Computed values

When AlMnSi2 (space group Cmcm) is calculated with DFT (r2SCAN), the ρ is 4.47 g/cc, the ΔE vs. competing phases is 292 meV per atom, the cohesive energy per atom is 3.99 eV atom⁻¹ and the D(EF) is 0.16 per eV per atom. When BiGaCdSe (space group P-6m2) is calculated with r2SCAN+D4, the ρ is 6.63 g/cc, the ΔE vs. competing phases is 280 meV per atom and the D(EF) is 0.34 per eV per atom. When FeScRuO5 (space group C2/m) is calculated with r2SCAN+U, the ρ is 5.22 g/cc and the ΔE vs. competing phases is 72 meV per atom. When Ga3SbSe3 (space group R3m) is calculated with r2SCAN+rVV10, the ρ is 5.28 g/cc, the ΔE vs. competing phases is 65 meV per atom and the cohesive energy per atom is 3.37 eV atom⁻¹. When BeSO4 (anhydrous beryllium sulfate) (space group I-4) is calculated with r2SCAN+rVV10, the ρ is 2.58 g/cc, the ΔE vs. competing phases is -174 meV per atom and the cohesive energy per atom is 5.08 eV atom⁻¹. In the lab, it shows a density of 2.5 g/cm³ (tetragonal, 298 K). When V2O3 (space group Ibca) is calculated with r2SCAN+U, the ρ is 4.78 g/cc and the ΔE vs. competing phases is -45 meV per atom. In experiments on V2O3 (corundum, R-3c), the density is 4.87 g/cm³ (given as specific gravity). When Mg7B (space group C2/m) is calculated with DFT (r2SCAN), the ρ is 1.82 g/cc, the ΔE vs. competing phases is 84 meV per atom, the cohesive energy per atom is 2.22 eV atom⁻¹ and the D(EF) is 0.34 per eV per atom. When IrScS3 (space group P-1) is calculated with r2SCAN+rVV10, the ρ is 5.79 g/cc, the ΔE vs. competing phases is 46 meV per atom and the cohesive energy per atom is 5.53 eV atom⁻¹. When RhCa2O5 (space group Pnma) is calculated with DFT (r2SCAN), the ρ is 4.51 g/cc and the cohesive energy per atom is 4.88 eV atom⁻¹. When ScSiO3 (space group P41212) is calculated with DFT (r2SCAN), the ρ is 3.61 g/cc, the ΔE vs. competing phases is 123 meV per atom and the cohesive energy per atom is 6.64 eV atom⁻¹. When Fe2ZnGeN4 (space group P2221) is calculated with DFT (r2SCAN), the ρ is 5.69 g/cc, the ΔE vs. competing phases is 11 meV per atom and the cohesive energy per atom is 4.46 eV atom⁻¹. When Mn3VTiZr (space group P63mc) is calculated with DFT (PBEsol), the ρ is 7.27 g/cc, the ΔE vs. competing phases is 35 meV per atom and the D(EF) is 1.22 per eV per atom.